Computed values

[DD-PBE0 on HSE06 geometries] A-La2O3, Y(La)-V(O) associate, charge -1, spin 1/2, on the O site with 6 La at a mean 2.73 Å, about C1 symmetry, nucleus: La with 7 O at 2.31 to 2.76 Å, 6.74 Å from the atom with the most spin (remark: this charge is never the stable one; the defect's images may have set the spin's place): site spin magnetisation (Voronoi-cell integration) = 0.006 electrons
[rev-vdW-DF2] HI_ads → H_ads + I_ads on I-precovered Ir(111), with 5.8 × 10^14 I atoms/cm² already on the surface, simulation cell of 1.03 nm² in the surface plane (remark: not checked against measurements): reaction energy at infinite separation of the adsorbed species = -0.91 eV
[RPBE//rev-vdW-DF2] reaction Si3H8* → SiH3SiH2* + SiH3* on Si-terminated IrSi(011) (axes b < a < c) precovered with 2.5 CH2CHCH2 per nm², simulation cell of 1.57 nm² in the surface plane (remark: the layer rearranges into a higher form than its reference, and a lower one may exist; the path may rise further; only an estimate, as no saddle converged; further bonds break past the saddle): reverse activation barrier from the separately adsorbed products = 3.51 eV, transition-state energy referenced to the vapour-phase reactant = 2.16 eV
[r2SCAN on HSE06 geometries] ferroelectric orthorhombic HfO2, Sc(Hf)-Ta(Hf) associate, charge +1, spin 1/2, about C1 symmetry, nucleus: Hf with 7 O at 2.03 to 2.26 Å, 2.24 Å from the atom with the most spin (remark: the electron may be partly the host's own): site spin magnetisation (Voronoi-cell integration) = -0.010 electrons
[DD-PBE0 on HSE06 geometries] ordered Hf0.5Zr0.5O2 (Pc), N(O)-Si(Hf) associate, polar orthorhombic phase, Hf and Zr in alternate (001) planes, charge 0, spin 1/2, on the O site with 2 Hf and 1 Zr at a mean 2.11 Å, about C1 symmetry, nucleus: O with 2 Zr at 2.01 to 2.15 Å and 1 Hf at 2.17 Å, 2.91 Å from the atom with the most spin (remark: this charge is never the stable one): isotropic part of the ¹⁷O hyperfine tensor = -5.90 MHz, anisotropic ¹⁷O hyperfine coupling constant b (A∥ = a + 2b) = -2.80 MHz, site spin magnetisation (Voronoi-cell integration) = 0.015 electrons
[r2SCAN meta-GGA] near-interface Si dangling bond (N3 backbonds) + SH, Si3N4 on polar GaN, 1.0 Å deep in a-Si3N4 on N-face GaN (000-1), interface 2 (remark: one site in one model; one charge is only metastable; the glass itself may hold the carrier; a lower structure may be missing; the passivant also bonds to other atoms; the passivant doesn't stay bonded at the defect; the defect moves or rebonds away from this site; a nearby site is lower; a lower state of another sort isn't counted; the same calculation in HSE06 missed its lab check): thermodynamic charge transition level ε(+2/+1) referenced to the GaN valence band maximum = 2.86 eV
[HSE06 on r2SCAN geometries] an extra Mo atom in hydrogenated amorphous silicon carbonitride (SiCN:H) with 21% H, Fermi level at mid-gap (remark: not checked against measurements; the glass is a bond-switching model; no lower charge was tried; the guest binds to a flaw of the glass in some cells): ground-state charge state = 0.00 e
[PBEsol at r2SCAN's lattice] zinc-blende InP (F-43m), B on In's site next to interstitial H, charge -1, C3v symmetry, local vibrational mode: the 2nd highest of 7 found about its light atoms, a bend or wag of H across its bond to B, 2-fold degenerate (remark: the defect has a further local mode, which wasn't calculated): harmonic wavenumber for a supercell of 64 lattice sites with single-k-point sampling = 907 cm-1
[r2SCAN meta-GGA] polar orthorhombic (Pca21) Hf0.5Zr0.5O2 with Y on 12.5% of the cation sites and Mo on 6.25% of the cation sites, stress-free, one quasi-random Hf13Zr13Y4Mo2O64 cell: mean static dielectric constant at fixed strain = 25.7, εaa(0) at fixed strain, a being the long axis = 20.5, κ along b (static, fixed strain) = 28.5, polar-axis (c) static dielectric constant, strain-clamped = 28.1
[r2SCAN meta-GGA] W (Pm-3n), S–vacancy complex, lowest-energy W site, S coordinated by 8 W: Bader charge on S = -1.06 e, S Bader volume = 15.1 Å^3
[RPBE-D3//r2SCAN+rVV10] CF2 adsorbed on AlN(10-10), with one OH on each top Al and one H on each top N, coverage 1.08 per nm², reacted: CHOF2 (with OH from the surface, on Al) (remark: not checked against measurements; the surface is metastable, as it has a lower form; other products may be lower): ΔE_ads, reactive, from the gas phase (exothermic < 0) = -1.17 eV
[r2SCAN+rVV10 on rev-vdW-DF2 geometries] pristine (110) surface of rutile TiO2, ordered monolayer of the phosphonic acid C10H6F17O3P (R-PO(OH)2 → RPO3H* + H*, R = 1H,1H,2H,2H-perfluorodecyl, H* on a surface anion), packing density 2.61 molecules/nm², 1 per supercell (remark: not checked against measurements; sensitive to the slab's thickness): reaction energy per molecule relative to the uncoated surface and gas-phase molecules (negative = favorable) = -3.66 eV
[PBEsol ΔSCF on r2SCAN+rVV10 geometries] bare C54-TiSi2(001), surface Ti atom (bonded to 7 Si, and to S of the adsorbate; 0.1 Å below the adsorbate-free surface's top heavy atom) beside adsorbed atomic S, coverage 0.64 per nm² (remark: its lab check passed, but had no case like this; the thin slab distorts; the surface is metastable, as it has a lower form): ΔBE(Ti 2p3/2) vs. the substrate peak = 0.48 eV
[DFT-LDA] rock salt ZnO with Li on 8.33% of the cation sites and Al on 8.33% of the cation sites, stress-free, one quasi-random Zn40Li4Al4O48 cell (remark: not checked against measurements): a-axis lattice constant = 4.180 Å
[r2SCAN meta-GGA] amorphous In-Ga-O with In:Ga = 1:1, O atom (bonded to 1 In and 3 Ga; 3.34 Å from the defect) at interstitial H (charge +1; as a hydroxyl; nearest metals Ga at 2.4 Å, Ga at 2.5 Å, In at 2.6 Å, In at 2.6 Å and In at 2.7 Å) (remark: not checked against measurements; a learned potential made the glass; without the cell's charged background, about 0.2 eV higher per unit of positive charge; with the core hole its sign may differ): initial-state chemical shift of the O 1s binding energy from its mean in the defect-free film = -0.20 eV, initial-state contribution to the O 1s binding energy shift, referenced to the same atom with no defect present = -0.02 eV
[PBEsol on HSE06 geometries] wurtzite GaN, Ca(Ga), charge +1, spin 1, about Cs symmetry, nucleus: Ga with 4 N at 1.91 to 1.98 Å, 1.98 Å from the atom with the most spin, mean of 2 alike: e²qQ/h for ⁶⁹Ga = 15.0 MHz, site spin magnetisation (Voronoi-cell integration) = 0.000 electrons